With PBEsol, we obtain for BaSrF$_4$ in R$\bar{3}$m an elastic tensor component C$_{33}$ of 107.8 GPa, an elastic tensor component C$_{44}$ of 30.66 GPa, a Poisson's ratio (Voigt–Reuss–Hill average) of 0.314, a longitudinal wave velocity of the polycrystalline aggregate of 4.729 km/s, a polycrystalline transverse sound velocity of 2.464 km/s and a Debye temperature from elastic wave velocities of 315.6 K.

Calculations on InGaAl₃Sb₅ in #44 with PBEsol yield a reciprocal of the direction-averaged inverse hole effective mass of 0.109 m_0.

Calculations on Cr$_2$CN in R$\bar{3}$m (non-spin-polarized) with PBE (remark: doubtful) yield a ΔE vs. ferromagnetic start of 134.4 meV per Cr atom.

Calculations on TiGeSi$_4$N$_8$ in I$\bar{4}$ with PET-OMat-S (machine-learned potential) yield a bulk elastic modulus of 219 GPa.

With PET-OMat-S (machine-learned potential), we obtain for Ge$_3$Si$_3$N$_8$ in P$\bar{6}$ (+1.6% (11$\bar{2}$0) biaxial strain) an E$_{strain}$ of 7.137 meV/atom and an average in-plane normal stress (+ tensile, − compressive) of 6.011 GPa.

Calculations on ScInN$_2$ in P$\bar{3}$m1 with PBE (remark: without LO-TO splitting) yield a highest phonon wavenumber at q = 0 (without LO–TO splitting) of 607 cm⁻¹.

Calculations on Pb$_2$ZnO$_3$ in C2/m with PBEsol yield a m$_e$* of 0.72 m_0.

Calculations on Ba$_2$SrV$_2$O$_6$ in I4/mmm with r2SCAN yield a calculated E$_g$ sampled on the k-grid (possibly larger than the full-zone gap, set to 0 when less than 0.1 eV) of 0.00 eV.